Calculations on Sn2TiS3Se3 in P3m1 with r²SCAN0 (remark: doubtful) yield a calculated bandgap energy of 1.9 eV.